Relaxed structures from a DFT study of interstitial Zn at the Al core of the 30° Shockley partial in AlSb (F-43m)

They can include metastable forms and reference structures, such as a clean host or a free molecule. Learned potentials proposed many of the starting structures, and made any amorphous part.

The defect in the dipole's cell (Al288Sb288Zn, charge +1, net moment 1 μB), relaxed in r2SCAN:
577
Lattice="23.3494 -21.4254 1.0394 22.1577 21.4254 -0.9375 0 0 17.4789" pbc="T T T"
Sb 13.611 10.246 -0.398
Al 16.153 11.126 -0.263
Al 31.29 11.139 -0.329
Sb 18.728 6.682 -0.21
Sb 26.305 6.668 -0.176
Al 21.257 7.561 -0.175
Al 28.817 7.556 -0.235
Sb 21.228 10.235 -0.19
Sb 28.787 10.226 -0.24
Al 23.753 11.12 -0.185
Sb 16.183 13.809 -0.237
Al 18.724 14.691 -0.158
Al 26.272 14.686 -0.18
Sb 23.866 3.103 -0.088
Al 18.799 4.01 -0.137
Al 26.377 3.997 -0.113
Sb 23.754 13.795 -0.147
Sb 18.794 17.368 -0.065
Sb 26.299 17.361 -0.097
Al 23.996 0.432 0.044
Al 16.573 0.454 0.049
Al 21.333 18.278 -0.039
Sb 14.118 -0.491 0.137
Al 14.141 -3.172 0.3
Al 29.263 -3.128 0.26
Sb 31.908 -7.567 0.425
Sb 34.459 -3.928 0.429
Al 11.684 -6.87 0.5
Al 34.442 -6.637 0.528
Sb 11.711 -4.241 0.508
Sb 9.134 -7.633 0.642
Al 6.643 -3.154 0.772
Al 37.018 -3.099 0.89
Sb 6.697 -0.461 0.932
Al 4.249 0.483 1.044
Sb 44.906 -0.466 1.164
Al 42.412 0.449 1.229
Sb 37.197 -0.419 1.336
Sb 4.609 3.14 1.319
Al 7.178 4.008 1.395
Sb 7.237 6.688 1.496
Al 37.598 4.085 1.606
Sb 37.618 6.743 1.651
Al 9.789 7.543 1.703
Sb 12.44 3.07 1.827
Sb 35.078 3.271 1.81
Al 32.577 7.625 1.808
Sb 32.565 10.282 1.833
Al 12.343 11.163 1.763
Sb 14.91 6.679 1.869
Sb 30.089 6.679 1.941
Sb 17.429 10.244 1.935
Sb 10.437 -0.673 1.997
Al 14.967 4.002 1.954
Al 30.147 4.006 2.01
Sb 22.523 6.669 2.019
Al 17.446 7.566 1.961
Al 25.043 7.555 2.01
Sb 25.01 10.228 1.997
Al 19.963 11.125 1.993
Al 27.527 11.113 1.953
Sb 19.978 13.802 2.031
Sb 27.52 13.783 1.987
Al 22.506 14.694 2.049
Sb 32.737 -0.464 2.129
Sb 20.074 3.112 2.071
Sb 27.646 3.105 2.074
Al 22.595 3.997 2.085
Sb 22.561 17.37 2.14
Al 25.085 18.278 2.116
Sb 25.294 -0.464 2.226
Al 20.236 0.444 2.247
Al 27.799 0.435 2.194
Sb 17.73 -0.453 2.294
Al 12.821 0.444 2.254
Sb 20.406 -18.298 2.393
Al 22.927 -17.39 2.357
Sb 22.993 -14.716 2.44
Sb 22.926 -4.019 2.378
Al 17.877 -3.125 2.405
Al 25.447 -3.134 2.386
Al 17.976 -13.805 2.503
Al 25.522 -13.825 2.452
Sb 17.976 -11.136 2.532
Sb 25.546 -11.148 2.483
Al 20.494 -10.25 2.484
Al 28.079 -10.265 2.532
Sb 20.469 -7.578 2.466
Sb 28.071 -7.586 2.503
Al 22.989 -6.692 2.451
Sb 15.377 -4.034 2.5
Sb 30.561 -4.015 2.487
Al 33.09 -3.097 2.547
Al 15.42 -6.708 2.55
Al 30.604 -6.696 2.586
Al 10.399 -3.287 2.62
Sb 33.165 -11.184 2.692
Al 12.934 -10.289 2.674
Sb 12.921 -7.627 2.71
Sb 35.716 -7.562 2.745
Al 35.05 0.721 2.657
Al 7.872 -6.759 2.841
Sb 7.885 -4.095 2.905
Al 38.264 -6.703 2.974
Al 8.162 0.454 3.001
Sb 38.323 -4.016 3.061
Al 40.89 -3.148 3.164
Sb 3.082 -0.465 3.237
Al 0.592 0.456 3.299
Sb 41.147 -0.476 3.385
Al 38.663 0.43 3.511
Sb 8.501 3.08 3.563
Sb 38.805 3.118 3.751
Al 11.078 3.908 3.945
Sb 11.074 6.612 3.918
Al 36.367 7.61 3.86
Al 33.846 4.178 4.025
Sb 33.828 6.815 3.992
Al 13.608 7.549 4.031
Sb 13.611 10.245 3.974
Al 31.305 11.139 4.038
Al 28.826 7.567 4.131
Sb 28.795 10.237 4.127
Al 16.149 11.135 4.107
Sb 16.171 13.822 4.135
Sb 16.255 3.11 4.18
Sb 31.413 3.104 4.182
Al 18.789 3.999 4.237
Sb 18.722 6.674 4.161
Sb 26.315 6.67 4.191
Al 21.252 7.558 4.197
Sb 21.229 10.233 4.179
Al 23.754 11.123 4.185
Sb 23.766 13.8 4.221
Al 18.713 14.696 4.216
Al 26.287 14.693 4.189
Al 31.512 0.413 4.346
Sb 23.872 3.105 4.278
Al 26.381 3.998 4.254
Sb 18.771 17.374 4.314
Sb 26.341 17.373 4.269
Al 21.309 18.278 4.336
Sb 21.534 -0.457 4.421
Sb 29.017 -0.467 4.417
Al 16.407 0.447 4.447
Al 24.036 0.436 4.403
Sb 24.167 -18.292 4.537
Al 19.157 -17.393 4.594
Al 26.704 -17.388 4.552
Sb 26.78 -14.712 4.641
Al 21.735 -13.822 4.633
Sb 24.257 -7.583 4.645
Sb 19.149 -4.022 4.586
Sb 26.727 -4.028 4.593
Al 21.659 -3.128 4.555
Al 29.251 -3.13 4.638
Sb 13.879 -0.473 4.564
Sb 19.215 -14.716 4.672
Al 29.32 -13.828 4.71
Sb 21.75 -11.146 4.666
Sb 29.358 -11.145 4.731
Al 16.72 -10.256 4.729
Al 24.275 -10.258 4.665
Sb 16.697 -7.588 4.719
Al 19.209 -6.693 4.654
Al 26.785 -6.702 4.674
Al 14.098 -3.142 4.674
Sb 14.213 -11.161 4.826
Sb 31.914 -7.563 4.794
Sb 34.481 -3.917 4.791
Al 31.898 -10.259 4.851
Al 11.625 -6.698 4.877
Al 34.448 -6.626 4.894
Sb 11.59 -4.001 4.892
Sb 9.129 -7.62 5.012
Al 6.709 -3.159 5.137
Sb 6.975 -0.477 5.242
Al 37.063 -3.112 5.253
Al 35.103 0.715 5.3
Al 4.447 0.452 5.375
Sb 44.817 -0.465 5.555
Al 42.322 0.451 5.631
Sb 37.426 -0.479 5.697
Sb 4.639 3.124 5.679
Al 7.196 4 5.745
Sb 7.248 6.682 5.853
Al 37.608 4.092 5.958
Sb 37.629 6.749 6.024
Sb 35.118 3.24 6.14
Al 9.795 7.544 6.066
Al 12.342 11.168 6.132
Sb 12.399 3.045 6.22
Sb 14.898 6.661 6.244
Al 32.576 7.627 6.207
Sb 32.565 10.284 6.214
Al 14.945 3.977 6.333
Sb 30.085 6.683 6.31
Al 17.436 7.556 6.33
Sb 17.424 10.237 6.301
Al 27.527 11.107 6.324
Sb 20.081 3.112 6.438
Sb 27.639 3.105 6.445
Al 30.137 4.01 6.351
Sb 22.526 6.669 6.387
Al 25.046 7.553 6.376
Sb 25.01 10.225 6.366
Al 19.96 11.121 6.36
Sb 19.98 13.799 6.394
Sb 27.515 13.777 6.363
Al 22.508 14.694 6.412
Sb 32.946 -0.405 6.488
Al 22.601 3.997 6.453
Sb 22.567 17.371 6.497
Al 25.091 18.283 6.469
Sb 17.76 -0.459 6.596
Sb 25.271 -0.466 6.616
Al 20.259 0.444 6.58
Al 27.769 0.434 6.59
Al 22.912 -17.389 6.73
Sb 20.385 -18.297 6.768
Sb 22.987 -14.714 6.812
Al 25.515 -13.817 6.824
Sb 20.468 -7.576 6.843
Al 22.988 -6.692 6.825
Sb 15.379 -4.041 6.841
Sb 22.923 -4.02 6.755
Al 17.879 -3.13 6.76
Al 25.443 -3.135 6.759
Al 12.665 0.426 6.806
Al 17.982 -13.8 6.872
Sb 17.979 -11.132 6.907
Sb 25.546 -11.141 6.853
Al 28.081 -10.257 6.904
Al 20.496 -10.248 6.857
Sb 28.08 -7.576 6.873
Al 15.426 -6.713 6.905
Sb 30.585 -3.996 6.85
Al 33.117 -3.059 6.9
Al 12.934 -10.293 7.009
Sb 12.924 -7.633 7.004
Al 30.614 -6.681 6.953
Sb 33.166 -11.184 7.06
Sb 35.71 -7.559 7.117
Al 7.867 -6.77 7.221
Al 10.373 -3.283 7.195
Sb 7.863 -4.11 7.312
Al 38.257 -6.702 7.358
Sb 38.306 -4.018 7.462
Al 40.868 -3.138 7.548
Sb 3.122 -0.456 7.527
Al 0.624 0.457 7.612
Al 8.003 0.483 7.557
Sb 10.37 -0.666 7.81
Sb 41.057 -0.46 7.812
Al 38.559 0.481 7.951
Sb 8.463 3.111 7.954
Sb 38.788 3.151 8.133
Al 36.363 7.621 8.228
Al 11.056 3.923 8.326
Sb 11.064 6.623 8.291
Sb 13.61 10.247 8.342
Al 33.857 4.065 8.355
Sb 33.853 6.732 8.355
Al 13.603 7.552 8.401
Al 31.292 11.135 8.41
Sb 16.276 3.111 8.546
Sb 31.387 3.134 8.541
Sb 18.728 6.682 8.528
Al 28.82 7.555 8.504
Sb 21.228 10.235 8.548
Sb 28.788 10.225 8.499
Al 16.153 11.127 8.476
Sb 16.182 13.81 8.502
Al 31.595 0.474 8.633
Al 18.799 4.01 8.602
Al 26.379 3.995 8.626
Sb 26.307 6.667 8.563
Al 21.257 7.561 8.564
Al 23.752 11.121 8.554
Sb 23.754 13.796 8.592
Al 18.722 14.694 8.581
Al 26.272 14.686 8.559
Sb 26.298 17.361 8.641
Sb 23.868 3.102 8.652
Sb 18.791 17.371 8.672
Al 21.33 18.28 8.7
Sb 21.49 -0.455 8.802
Sb 29.095 -0.457 8.756
Al 24.001 0.432 8.784
Al 16.572 0.454 8.789
Sb 24.175 -18.292 8.896
Al 26.713 -17.391 8.907
Al 21.646 -3.126 8.926
Sb 14.118 -0.491 8.877
Al 19.15 -17.39 8.973
Sb 19.214 -14.714 9.045
Sb 26.784 -14.715 9.001
Al 21.734 -13.82 9.006
Sb 21.754 -11.145 9.036
Al 24.278 -10.256 9.036
Sb 24.264 -7.58 9.014
Al 19.196 -6.69 9.026
Al 26.792 -6.695 9.042
Sb 19.132 -4.016 8.959
Sb 26.739 -4.019 8.96
Al 14.142 -3.173 9.039
Al 29.266 -3.124 8.999
Al 29.326 -13.839 9.073
Sb 29.359 -11.153 9.098
Al 16.709 -10.254 9.1
Sb 16.68 -7.582 9.093
Sb 14.191 -11.137 9.197
Al 31.897 -10.263 9.22
Sb 31.909 -7.566 9.164
Al 11.684 -6.871 9.239
Sb 11.712 -4.242 9.247
Sb 34.462 -3.916 9.163
Al 34.441 -6.623 9.267
Sb 9.135 -7.636 9.381
Al 6.643 -3.153 9.511
Al 37.025 -3.078 9.644
Sb 6.696 -0.461 9.67
Al 4.248 0.483 9.781
Sb 44.896 -0.464 9.902
Al 42.399 0.448 9.966
Sb 37.206 -0.415 10.093
Sb 4.609 3.14 10.058
Al 7.177 4.008 10.134
Sb 7.237 6.688 10.235
Al 37.585 4.086 10.353
Sb 37.622 6.745 10.393
Al 9.789 7.544 10.443
Al 32.583 7.619 10.546
Al 12.342 11.166 10.502
Sb 12.44 3.07 10.566
Sb 35.076 3.264 10.554
Sb 14.91 6.679 10.608
Sb 32.568 10.278 10.572
Sb 10.436 -0.673 10.736
Al 14.967 4.002 10.693
Al 30.149 4.008 10.745
Sb 30.091 6.68 10.681
Al 17.446 7.565 10.699
Al 25.043 7.555 10.748
Sb 17.429 10.243 10.674
Sb 25.011 10.228 10.735
Al 19.962 11.126 10.731
Al 27.528 11.112 10.692
Sb 27.52 13.783 10.726
Sb 20.074 3.112 10.81
Sb 27.649 3.105 10.815
Al 22.595 3.997 10.824
Sb 22.523 6.669 10.758
Sb 19.978 13.803 10.768
Al 22.506 14.694 10.787
Sb 32.746 -0.46 10.877
Al 27.812 0.435 10.93
Sb 22.56 17.371 10.878
Al 25.084 18.278 10.854
Sb 17.73 -0.453 11.033
Sb 25.303 -0.462 10.966
Al 12.821 0.444 10.993
Al 20.237 0.444 10.986
Sb 20.401 -18.299 11.132
Al 22.923 -17.391 11.096
Sb 22.928 -4.017 11.118
Al 17.877 -3.125 11.145
Al 25.449 -3.133 11.124
Sb 22.992 -14.716 11.18
Al 17.976 -13.802 11.244
Al 25.521 -13.826 11.191
Sb 25.546 -11.149 11.223
Al 20.495 -10.249 11.223
Sb 20.471 -7.576 11.206
Sb 28.071 -7.586 11.242
Al 22.991 -6.69 11.19
Sb 15.377 -4.034 11.239
Sb 30.562 -4.017 11.224
Sb 17.978 -11.134 11.272
Al 28.078 -10.265 11.271
Al 15.42 -6.708 11.29
Al 30.603 -6.696 11.324
Al 33.087 -3.09 11.28
Al 35.067 0.717 11.306
Sb 33.164 -11.184 11.431
Al 12.935 -10.289 11.414
Sb 12.921 -7.628 11.45
Al 10.399 -3.287 11.358
Sb 35.715 -7.56 11.483
Al 7.872 -6.759 11.579
Sb 7.885 -4.095 11.644
Al 38.265 -6.709 11.717
Al 8.161 0.454 11.74
Sb 38.326 -4.027 11.803
Al 40.89 -3.149 11.905
Sb 3.082 -0.464 11.974
Al 0.591 0.456 12.034
Sb 41.151 -0.478 12.133
Al 38.659 0.403 12.231
Sb 8.501 3.079 12.302
Sb 38.805 3.101 12.486
Al 36.368 7.613 12.598
Al 11.078 3.907 12.684
Al 33.858 4.182 12.741
Sb 11.074 6.612 12.657
Sb 33.83 6.819 12.739
Sb 13.611 10.244 12.712
Al 13.608 7.548 12.77
Al 16.151 11.13 12.848
Al 31.305 11.14 12.775
Sb 16.254 3.11 12.919
Sb 31.42 3.118 12.923
Sb 18.722 6.674 12.9
Sb 26.315 6.671 12.93
Al 21.252 7.558 12.935
Al 28.826 7.568 12.869
Sb 21.229 10.234 12.918
Sb 28.795 10.238 12.867
Al 23.754 11.123 12.924
Sb 16.174 13.815 12.875
Al 26.287 14.694 12.928
Sb 23.872 3.106 13.018
Al 18.789 3.999 12.976
Al 26.381 3.998 12.992
Sb 23.766 13.8 12.96
Al 18.715 14.692 12.955
Sb 26.341 17.373 13.008
Al 24.036 0.436 13.139
Al 31.514 0.433 13.066
Sb 18.775 17.369 13.052
Al 21.312 18.277 13.075
Sb 21.534 -0.457 13.159
Sb 29.024 -0.464 13.165
Al 16.407 0.447 13.186
Sb 24.166 -18.292 13.274
Al 19.151 -17.397 13.334
Al 26.703 -17.388 13.291
Sb 19.15 -4.021 13.326
Sb 26.73 -4.026 13.333
Al 21.659 -3.127 13.294
Sb 13.878 -0.473 13.303
Sb 19.215 -14.719 13.411
Sb 26.78 -14.712 13.38
Al 21.734 -13.823 13.373
Al 29.32 -13.828 13.45
Sb 21.75 -11.146 13.405
Al 24.275 -10.258 13.404
Sb 24.258 -7.582 13.384
Al 19.209 -6.693 13.393
Al 26.787 -6.701 13.413
Al 14.098 -3.142 13.413
Al 29.255 -3.129 13.374
Sb 29.358 -11.145 13.47
Al 16.721 -10.255 13.469
Sb 16.697 -7.587 13.459
Sb 31.914 -7.562 13.533
Sb 34.481 -3.914 13.527
Sb 14.214 -11.16 13.566
Al 31.899 -10.259 13.591
Al 11.625 -6.697 13.616
Al 34.449 -6.624 13.633
Sb 11.59 -4.001 13.631
Sb 9.129 -7.619 13.75
Al 6.709 -3.159 13.875
Al 35.124 0.723 13.941
Al 37.065 -3.115 13.991
Sb 6.975 -0.477 13.98
Al 4.447 0.452 14.113
Sb 44.827 -0.466 14.296
Sb 37.431 -0.481 14.449
Al 42.335 0.45 14.366
Sb 4.639 3.124 14.418
Al 7.196 3.999 14.483
Sb 7.248 6.682 14.592
Al 37.621 4.085 14.693
Sb 37.628 6.743 14.763
Al 9.795 7.543 14.805
Sb 35.12 3.241 14.888
Al 32.57 7.636 14.943
Al 12.343 11.166 14.871
Sb 12.399 3.044 14.959
Sb 14.898 6.661 14.983
Sb 17.425 10.235 15.041
Sb 32.563 10.291 14.953
Al 14.945 3.977 15.072
Al 30.136 4.013 15.089
Sb 22.526 6.669 15.126
Sb 30.083 6.686 15.051
Al 17.437 7.555 15.07
Al 25.045 7.554 15.114
Sb 25.01 10.226 15.105
Al 19.961 11.119 15.1
Al 27.527 11.108 15.063
Sb 19.982 13.797 15.134
Sb 27.514 13.778 15.102
Sb 32.964 -0.403 15.246
Sb 20.08 3.112 15.177
Sb 27.638 3.107 15.185
Al 22.6 3.997 15.192
Al 22.51 14.693 15.152
Sb 22.569 17.37 15.237
Al 25.093 18.283 15.209
Sb 17.759 -0.458 15.335
Al 20.258 0.444 15.318
Al 27.759 0.437 15.326
Sb 25.265 -0.467 15.354
Sb 20.389 -18.298 15.505
Al 22.914 -17.389 15.469
Sb 22.923 -4.02 15.494
Al 17.879 -3.129 15.499
Al 25.442 -3.135 15.498
Al 12.665 0.426 15.546
Sb 22.988 -14.714 15.551
Al 17.981 -13.803 15.61
Al 25.516 -13.816 15.563
Sb 17.978 -11.134 15.646
Sb 25.548 -11.14 15.592
Al 28.082 -10.255 15.643
Al 20.495 -10.249 15.596
Sb 20.468 -7.577 15.582
Sb 28.082 -7.573 15.612
Al 15.426 -6.712 15.644
Al 22.987 -6.693 15.564
Sb 15.379 -4.04 15.58
Sb 30.588 -3.989 15.59
Al 33.127 -3.072 15.648
Al 12.934 -10.291 15.748
Sb 12.924 -7.631 15.744
Al 30.617 -6.678 15.691
Sb 33.166 -11.185 15.799
Sb 35.712 -7.561 15.854
Al 10.373 -3.283 15.934
Al 7.866 -6.769 15.959
Al 38.26 -6.709 16.097
Sb 7.863 -4.11 16.051
Sb 38.312 -4.023 16.196
Al 40.876 -3.146 16.287
Sb 3.126 -0.457 16.267
Al 8.002 0.482 16.296
Al 0.63 0.457 16.352
Sb 10.37 -0.666 16.55
Sb 41.086 -0.47 16.553
Al 38.597 0.471 16.673
Sb 8.463 3.111 16.693
Sb 38.796 3.142 16.87
Sb 11.065 6.622 17.03
Al 36.364 7.623 16.963
Zn 35.009 0.852 17.136
Al 11.055 3.923 17.066
Al 33.849 4.087 17.095
Sb 33.848 6.751 17.093
Al 13.604 7.551 17.14
Sb 16.276 3.111 17.286
Sb 31.387 3.131 17.28
Al 31.565 0.47 17.382
Sb 21.487 -0.456 17.541
Sb 29.072 -0.462 17.495
Sb 24.177 -18.292 17.635
Al 26.714 -17.391 17.646
Al 19.159 -17.392 17.712
Sb 26.785 -14.715 17.74
Al 21.735 -13.821 17.745
Sb 19.132 -4.016 17.698
Sb 26.737 -4.021 17.699
Al 21.645 -3.126 17.665
Sb 19.214 -14.716 17.783
Al 29.327 -13.839 17.812
Sb 29.359 -11.154 17.837
Sb 21.754 -11.146 17.776
Al 16.709 -10.253 17.839
Al 24.278 -10.256 17.775
Sb 16.68 -7.582 17.832
Sb 24.264 -7.581 17.753
Al 19.195 -6.69 17.765
Al 26.791 -6.697 17.782
Sb 14.191 -11.135 17.935
Al 31.897 -10.264 17.959
